anti-CdI2-type Ta2C, neutral missing C atom, 27-atom cell, C-rich | PET-OMat-S (machine-learned potential) | energy of formation: 2.8 eV
In4AsN3 (space group P-43m, No. 215), neutral antisite As on the In sublattice, 32-atom cell, from the pure elements | DFT (PBE) | energy of formation: 0.7 eV